Computed values

the reaction SiI2CH2CHCH2* → CH2CHCH2* + SiI2* on Ni/Si-terminated NiSi(010) (axes b < a < c) was studied in RPBE//rev-vdW-DF2 (remark: not checked against measurements), where its reaction energy (each species adsorbed separately) equals 0.01 eV.
Within DFT-HSE06, Rh on Hf's site in HfZrO4 (Pc) (net spin 1 μB at charge -4 and 0 μB at charge -5, in a metastable form at charge -4) (remark: it has rearranged away from the named sites; one charge is never the lowest (negative U); such values missed their lab check) is found to have a relaxation energy (charge -4, from the geometry of charge -5) of 1.13 eV, a Huang Rhys factor (charge -4, from the geometry of charge -5) of 36, an effective phonon energy (charge -4, along the -4/-5 configuration coordinate) of 26 meV, a relaxation energy (charge -5, from the geometry of charge -4) of 1.26 eV, a Huang Rhys factor (charge -5, from the geometry of charge -4) of 38 and an effective phonon energy (charge -5, along the -4/-5 configuration coordinate) of 28 meV.
Within LAK on r2SCAN geometries, heavily Y-doped GaN (P6₃mc) at a doping level of 6.1×10²⁰ cm⁻³ (1.39% of Ga replaced) (periodic charge-neutral doping, pristine r2SCAN lattice constants, SOC not included) (remark: not checked against measurements) is found to have a shift of the valence band edge on doping (aligned at the host's cores) of -0.020 eV, a spectral weight kept by the valence band edge of 99 %, a share of the valence band edge on Y of 0.5 %, a shift of the conduction band edge on doping (aligned at the host's cores) of 0.026 eV, a spectral weight kept by the conduction band edge of 98 % and a share of the conduction band edge on Y of 0.5 %.
Within optB86b-vdW on r2SCAN geometries, a substitutional vanadium impurity at the aluminum site in niobium trialuminide (NbAl3) (I4/mmm) (most stable of the symmetry-inequivalent sites, chemical-potential limits from the pure elements or the onset of spontaneous vacancies, other compounds neglected) (remark: not checked against measurements) is found to have a solution energy (Nb-rich, V from bulk V) of 0.80 eV and a solution energy (Al-rich, V from bulk V) of 1.36 eV.
Within HSE06 at r2SCAN's lattice, gallium on the arsenic site adjacent to a substitutional nitrogen impurity at the arsenic site (GaAs–NAs) in gallium monoarsenide (GaAs) (charge -1, Cs symmetry, local vibrational mode: the highest of 3) (remark: the cell may be too small) is found to have a harmonic wavenumber (64-site cell, one k-point) of 495 cm-1.
An O atom (bonded to 4 In; 2.95 Å from the defect) at interstitial H (charge +1; as a hydroxyl; nearest metals Zn at 2.3 Å, Zn at 2.5 Å, In at 2.6 Å, In at 2.8 Å and In at 2.8 Å) in a-In–Ga–Zn–O with cation ratio In:Ga:Zn = 3:1:1 was studied in LAK on r2SCAN geometries (remark: such values missed their lab check; a learned potential made the glass; includes a lasting rearrangement of the glass), where its quadrupole coupling C_Q of ¹⁷O equals 1.71 MHz.
A substitutional tantalum impurity at the hafnium site adjacent to a substitutional yttrium impurity at the hafnium site (TaHf–YHf) in m-hafnium dioxide (charge +1, spin 1/2, about C1 symmetry, nucleus: O with 3 Hf at 2.03 to 2.15 Å, 2.76 Å from the atom with the most spin) was studied in r2SCAN on HSE06 geometries (remark: in a test radical the isotropic part was over 25% off the all-electron value), where its isotropic ¹⁷O hyperfine coupling a equals -13.0 MHz and its axial ¹⁷O hyperfine coupling b (A∥ = a + 2b) equals -12.7 MHz.
the elementary step HI* → H* + I* on the Si-terminated TaSi2(10-12) surface bearing 6.5 pre-adsorbed I per nm² (slab cell with a surface area of 1.53 nm²) was studied in rev-vdW-DF2 (remark: not checked against measurements; the surface itself rearranges; an adsorbed state may be short-lived; the search may have missed a lower arrangement of the layer), where its reaction energy (each species adsorbed separately) equals 0.00 eV.
An O vacancy with added 2 H (charge +4; 1.7 Å into the amorphous Al2O3 from the interface at the Ga face (0001) of GaN; nearest its centre are O at 1.0 Å, Al at 1.4 Å and H at 2.0 Å) in a stack of Al2O3 layer on the (0001) surface of GaN was studied in PBEsol on HSE06 geometries (remark: atoms' shifts narrowly missed their lab check; one small model of the interface; the glass has partly ordered; includes a wider rearrangement of the stack; the passivant doesn't stay bonded at the defect), where its initial-state O 1s binding-energy shift caused by the defect (one atom 4.3 Å from the defect's centre) equals 1.19 eV.
Within DFT-PBEsol, the band of the bend of OH bonded to Al (the lower in wavenumber of 2 such; one mode per cell) at the reacting site after the step O-H* + HfCl4 → O-HfCl3* + HCl on hydroxylated α-Al2O3(1-102), with 4.1 terminal OH and 4.1 bridging OH per nm² (1.2 nm² cell) (remark: such values missed their lab check in r2SCAN+rVV10; the product may have lower forms) is found to have a harmonic wavenumber of 759 cm-1.
A substitutional sulfur impurity at the nitrogen site adjacent to a substitutional zirconium impurity at the aluminum site (SN–ZrAl) in aluminium nitride (AlN) (charge +1, spin 1/2, about Cs symmetry, nucleus: Zr with 4 N at 2.04 to 2.42 Å and 1 S at 2.44 Å, part of the defect and with the most spin) was studied in DD-PBE0 on HSE06 geometries (remark: hardly checked against measurements for such a metal; much of the isotropic part may be the PAW potential's error; the isotropic part is numerically unsure by about 3 MHz; the orbital term is left out, and may be large; the isotropic part lacks core polarization), where its isotropic ⁹¹Zr hyperfine coupling a equals 96.3 MHz.
Within LAK on r2SCAN geometries, an O atom (bonded to 2 Ga and 2 Zn; 2.59 Å from the defect) at an O vacancy holding one H (charge -1; as H on metal; the missing O was bonded to 1 Ga and 3 Zn; nearest metals Ga at 1.6 Å, Zn at 1.8 Å, Zn at 2.1 Å, Zn at 2.7 Å and Ga at 3.2 Å) in amorphous GaZnO_x (Ga/Zn = 1/5) (remark: such values missed their lab check; a learned potential made the glass; metals trap two of the electrons, and in HSE06 such forms are almost never as stable as charge +1; the sign means little, as η is near 1) is found to have a quadrupole coupling C_Q of ¹⁷O of 2.28 MHz.
Within DFT-HSE06, N replacing O near the interface of an amorphous Al2O3 layer on amorphous InGaZnO4 (3-coordinated site (all Al) in amorphous Al2O3, 5.2 Å away from interface 2) (remark: one site in one model) is found to have a net spin moment (charge state +1) of 0.00 μB, a length of the N atom's shortest bond, to O (charge state +1) of 1.548 Å and an intrinsic atomic orbital (IAO) charge of the N atom (charge state +1) of -0.67 e.
One impact of a neutral 25 eV H atom on substrate-free single-layer h-BN (incident along the normal, on a line that passes 0.71 Å from B at the top and 0.73 Å from N at the top, slab at 0 K) was studied in r2SCAN molecular dynamics (remark: one trajectory, not a mean), where its closest approach of the projectile to any B atom equals 0.76 Å, its closest approach of the projectile to any N atom equals 0.71 Å, its greatest recoil energy of any of the slab's B atoms equals 1.85 eV and its greatest recoil energy of any of the slab's N atoms equals 1.36 eV.
One Ne atom in MgAl2O4 glass (at one cell's bottleneck, in a ring of 4 Al, 1 Mg and 5 O atoms, centred 1.38 Å from the nearest atom of the undisturbed glass, closest contact Ne to O 2.18 Å) was studied in PBE0-D3(BJ) on r2SCAN+rVV10 geometries (remark: not checked against measurements; a learned potential made the glass; bonds of the glass change), where its barrier to permeation (highest point of the easiest path through the glass, relative to the free gas) equals 2.70 eV and its barrier to diffusion (highest point of the easiest path through the glass, relative to the lowest site) equals 2.05 eV.
Within DD-RSH-CAM, Sb on Zn's site in zinc-blende ZnS (F-43m) is found to have a transition level above valence band (0/-1) of 3.37 eV and a transition level below conduction band (0/-1) of 0.73 eV.
V_Rh migration along the CsCl-type RhAl Σ3(111)[1-10] STGB was studied in RPBE (remark: not checked against measurements), where its segregation energy from the same defect in bulk RhAl (negative if bound) equals -0.05 eV.
Within ωB97M-V/C-PCM//B3LYP-D4, acid hydrolysis of the W–O bond in the WO3 cluster model WO2(OH)-OWO2OH by aqueous H3O⁺ (microsolvated by 2 additional H2O, c(etchant) = 1 mol/L, bond hydrolysis) (remark: this method missed its lab check; the change with temperature is unreliable; rough, as its top isn't a saddle; the metal has fewer neighbors than in many solids, so may react far more easily than its film; the metal may hold too few waters; ωB97M-V's barriers on metals are below measured ones; forms with a further bridge, which can be much lower, were left out) is found to have a log10 of the Eyring rate per bond in s⁻¹ (80 °C, 1 mol/L of etchant) of 6.4 and a log10 of the Eyring rate per bond in s⁻¹ (160 °C, 1 mol/L of etchant) of 7.8.
A free-standing 1.31 nm thick (110) film of Ru2Al3 (I4/mmm) (6 atomic layers, 300 K, current along [1-10]) was studied in RPBE on rescaled r2SCAN geometries (remark: not checked against measurements), where its ballistic conductance per width (Fermi level shifted by -0.2 eV) equals 9.12 G₀/nm, its ballistic conductance per width (Fermi level shifted by -0.1 eV) equals 8.09 G₀/nm, its ballistic conductance per width (Fermi level shifted by +0.1 eV) equals 6.68 G₀/nm and its ballistic conductance per width (Fermi level shifted by +0.2 eV) equals 5.26 G₀/nm.
Within RPBE//r2SCAN+rVV10, initially clean Au(100) after adsorption of 8.9 H atoms per nm² (1.34 nm² slab cell) (remark: r2SCAN+rVV10 missed its lab check on level shifts) is found to have a work function of 4.91 eV and a change in work function from the unmodified surface of 0.06 eV.
Within HSE06-D3(BJ)//r2SCAN+rVV10, the etch step (*Si)2(*SiCl)Si• + PF5(g) → (*Si)2(*SiCl)SiF + PF4(g) (the dangling bond taking F from PF5) on Si(100)(2×1) with two Cl atoms per dimer (one on each Si) (A_cell = 1.18 nm²) (remark: not checked against measurements) is found to have an adsorption energy before reaction (negative if bound) of -0.25 eV, a reaction energy (from the separated reactants to the separated products) of -0.10 eV, a reaction energy (from the separated reactants to the adsorbed products, before desorption) of -0.36 eV and a desorption energy of the gaseous product of 0.26 eV.
gaseous GaF3(SMe2) (name: (dimethyl sulfide)trifluorogallium) was studied in binary-encounter-Bethe (BEB) theory on G0W0 levels//ωB97X-D3(BJ) (remark: not checked against measurements), where its total electron-impact ionization cross section at 100 eV equals 15.1 Å², its total electron-impact ionization cross section at 200 eV equals 13.1 Å², its total electron-impact ionization cross section at 500 eV equals 8.36 Å² and its total electron-impact ionization cross section at 1000 eV equals 5.29 Å².
An O atom (bonded to 3 Ga; 2.52 Å from the defect) at interstitial H (charge -1; as H on metal; nearest metals Ga at 1.7 Å, Zn at 1.8 Å, Ga at 2.8 Å, Ga at 3.0 Å and Ga at 3.1 Å) in a-In–Ga–Zn–O with cation ratio In:Ga:Zn = 1:4:1 was studied in DFT-r2SCAN (remark: such values missed their lab check; a learned potential made the glass; usually not the lowest form at this charge), where its quadrupole coupling C_Q of ¹⁷O equals 5.66 MHz and its field-gradient asymmetry η equals 0.46.
A substitutional lithium impurity at the zinc site adjacent to a substitutional tin impurity at the indium site (LiZn–SnIn) in indium gallium zinc oxide (InGaZnO4) (P2/m) (cation-ordered structure, In site coordinated by 6 O, average distance 2.19 Å, total magnetic moment 2 μB for q = +2 and 1 μB for q = +1) was studied in HISS (remark: the pair isn't bound at some charges; such values missed their lab check), where its effective phonon energy (charge +2, along the +2/+1 configuration coordinate) equals 31 meV, its relaxation energy (charge +1, from the geometry of charge +2) equals 1.42 eV, its Huang Rhys factor (charge +1, from the geometry of charge +2) equals 37, its effective phonon energy (charge +1, along the +2/+1 configuration coordinate) equals 34 meV and its emission width at 0 K (electron capture at charge +2) equals 0.56 eV.
Within harmonic transition-state theory on RPBE//rev-vdW-DF2, the reaction TiBr4* + SiI3* → TiBr3* + SiBrI3* on Si-terminated C49-TiSi2(021) (axes a < c < b) (remark: an adsorbed state has a lower form, perhaps behind a barrier; the surface itself rearranges; an adsorbate has partly split; close to its periodic image, so may depend on the cell's size; only an estimate, as no saddle converged; further bonds break past the saddle) is found to have a log10 of the forward rate constant in s⁻¹ (200 °C, per site at unit coverages) of -5.8, a log10 of the forward rate constant in s⁻¹ (300 °C, per site at unit coverages) of -2.7 and a log10 of the forward rate constant in s⁻¹ (400 °C, per site at unit coverages) of -0.5.
Within DD-r2SCAN, C on O's site in rutile SnO2 (P42/mnm) (net spin 1 μB at charge +3 and 0 μB at charge +2) (remark: it has rearranged away from the named sites; the same atoms are lower as another defect; the carrier changes its orbital on the way; one vibration describes it poorly; such barriers missed their lab check, and real ones can be far lower) is found to have a classical capture barrier from the configuration-coordinate curves (hole capture at charge +2) of 0.05 eV.
the reaction Ni(EtCp)2(g) + 14 NH3(g) → Ni(s) + 14 HCN(g) + 23 H2(g) was studied in optB88-vdW//rev-vdW-DF2 (remark: this method missed its lab check, putting depositions too far uphill), where its electronic reaction energy equals 28.30 eV, its reaction free energy with each gas at 1 bar (200 °C) equals 9.01 eV, its reaction free energy with each gas at 1 bar (300 °C) equals 6.11 eV and its reaction free energy with each gas at 1 bar (400 °C) equals 3.14 eV.
The band of the Si-O stretch of OH bonded to Si (mixed with the bend of OH bonded to Si; the highest in wavenumber of 3 such; one mode per cell) at the reacting site after the step O-SiHCl2* + H2O → O-SiHCl(OH)* + HCl (earlier: SiHCl3 binds at O-H and loses Cl as HCl) on a-SiO2 surface at a coverage of 4.1 OH/nm² (1.5 nm² per periodic cell) was studied in rev-vdW-DF2 (remark: such values missed their lab check in r2SCAN+rVV10; one small patch, and a learned potential made the glass; the product may have lower forms), where its harmonic wavenumber equals 1001 cm-1.
initially bare Pd(100), after adsorbing 19.8 Cl per nm² (1.21 nm² cell) was studied in r2SCAN+rVV10 (remark: a rebuilt layer, which a real surface needn't reach; its electronic state is in doubt; r2SCAN+rVV10's magnetism here may be an artefact), where its number of broken back bonds in the cell equals 55.
Within harmonic transition-state theory on RPBE//rev-vdW-DF2, the reaction Co(iPr-dad)2* → Co(CH3CH(CH3)NCHCNCH(CH3)CH3)(iPr-dad)* + H* on Co/Si-terminated CoSi(100) precovered with 2.6 CH3 per nm² (1.56 nm² cell, iPr-dad: 1,4-diisopropyl-1,4-diazabutadiene) (remark: any barrier to entering the layer is left out; may be too fast, as any rise to the separated fragments isn't counted) is found to have a log10 of the reaction probability per collision from the gas (300 °C, if the layer doesn't block it) of -21.1.
An O atom (bonded to 2 Ga and 1 Zn; to 3 Ga and 1 Zn without the defect; 2.83 Å from the defect) at interstitial H (charge -1; as a hydroxyl; nearest metals Zn at 2.3 Å, Ga at 2.4 Å, Ga at 2.5 Å, Ga at 2.7 Å and Ga at 2.8 Å) in amorphous GaZnO_x (Ga/Zn = 2/1) was studied in DFT-r2SCAN (remark: such values missed their lab check; a learned potential made the glass; metals trap two of the electrons; includes a lasting rearrangement of the glass), where its quadrupole coupling C_Q of ¹⁷O equals 5.55 MHz and its field-gradient asymmetry η equals 0.60.
Within DFT-r2SCAN, a substitutional chlorine impurity at the carbon site adjacent to a substitutional scandium impurity at the silicon site (ClC–ScSi) in 4H-carborundum (4H host, defect charge 0, C site (C–Si 4 × 1.89 Å) and Si site (Si–C 4 × 1.88–1.89 Å)) (remark: such values missed their lab check) is found to have an initial-state C 1s binding-energy shift from the perfect crystal (one atom 2.4 Å from the defect's centre, the lower in value of 2 sorts there) of -0.91 eV, an initial-state C 1s binding-energy shift from the perfect crystal (one atom 2.4 Å from the defect's centre, the higher in value of 2 sorts there) of -0.83 eV, an initial-state C 1s binding-energy shift from the perfect crystal (one atom 2.5 Å from the defect's centre) of -0.91 eV, an initial-state C 1s binding-energy shift from the perfect crystal (one atom 3.4 Å from the defect's centre, the lower in value of 2 sorts there) of -0.16 eV, an initial-state C 1s binding-energy shift from the perfect crystal (mean over 3 atoms 3.4 Å from the defect's centre, the higher in value of 2 sorts there) of 0.34 eV and an initial-state C 1s binding-energy shift from the perfect crystal (one atom 3.6 Å from the defect's centre) of 0.83 eV.